Calculated properties

r2SCAN predicts that Ga8As5Sb3 (space group R3m) has a density of 5.384 g cm⁻³, a mean nearest-neighbour distance of 2.494 Å, a unit-cell parameter a of 4.136 Å and a mean Ga-site bond distance (CN = 4) of 2.534 Å. r2SCAN predicts that NaYBi2O6 (space group R3) has a density of 6.968 g cm⁻³, a mean nearest-neighbour distance of 2.183 Å, a unit-cell parameter a of 5.774 Å, a c of 15.50 Å and a mean Y-site bond distance (CN = 6) of 2.285 Å. HSE06 predicts that Y2GaCu3O6 (space group #12) has a density of 5.346 g cm⁻³, a mean nearest-neighbour distance of 1.922 Å, a unit-cell parameter a of 5.797 Å, a b-axis lattice constant of 10.04 Å, a c of 6.026 Å and a cell angle beta (conventional cell) of 108.9 °. HSE06 predicts that CdAl2O4 (space group P-42m) has a density of 4.171 g cm⁻³, a mean nearest-neighbour distance of 1.833 Å, a unit-cell parameter a of 4.224 Å, a c of 5.141 Å and a mean Al-site bond distance (CN = 4) of 1.773 Å. r2SCAN gives MgP (space group #189) a density of 2.464 g cm⁻³, a mean nearest-neighbour distance of 2.552 Å, a unit-cell parameter a of 6.926 Å, a c of 5.380 Å and a mean Mg-site bond distance (CN = 6) of 2.678 Å. r²SCAN+D3(BJ) predicts that YTiBr2Cl4 (space group #1) has a density of 3.181 g cm⁻³, a mean nearest-neighbour distance of 2.494 Å, a unit-cell parameter a of 6.453 Å, a b-axis lattice constant of 6.522 Å, a c of 6.567 Å and an average distance from Y to its 6 nearest neighbors of 2.686 Å. rVV10 gives HfMo3S6Te2 (space group #156) a density of 5.950 g cm⁻³, a mean nearest-neighbour distance of 2.533 Å, a unit-cell parameter a of 3.399 Å, a c of 25.48 Å and a mean Hf-site bond distance (CN = 6) of 2.544 Å. r2SCAN gives Sn3S2Se (space group #63) a density of 5.259 g cm⁻³, a mean nearest-neighbour distance of 2.685 Å, a unit-cell parameter a of 5.924 Å, a c of 5.905 Å and a mean Sn-site bond distance (CN = 6) of 2.980 Å. r2SCAN predicts that Cu2MgCl4 (space group #111) has a density of 3.141 g cm⁻³, a mean nearest-neighbour distance of 2.327 Å, a unit-cell parameter a of 5.384 Å, a c of 5.347 Å and a mean Mg-site bond distance (CN = 4) of 2.355 Å. r2SCAN predicts that Fr2AgAsCl6 (space group Fm-3m) (-1.2% biaxial strain in the (001) plane) has a density of 4.877 g cm⁻³, a mean nearest-neighbour distance of 2.763 Å, a shortest bond length from Ag to its first coordination sphere of 2.678 Å, a longest center-to-vertex distance in the Ag coordination polyhedron of 2.795 Å and a strain component in the direction normal to (001) of 1.249 %. r2SCAN gives Pb2CuO4 (space group #139) a density of 9.868 g cm⁻³, a mean nearest-neighbour distance of 2.076 Å, a unit-cell parameter a of 3.860 Å and a mean Pb-site bond distance (CN = 9) of 2.642 Å. r2SCAN predicts that BaZnS2O8 (space group #148) has a density of 4.310 g cm⁻³, a mean nearest-neighbour distance of 1.648 Å, a unit-cell parameter a of 4.886 Å, a c of 22.07 Å and a mean Zn-site bond distance (CN = 6) of 2.096 Å.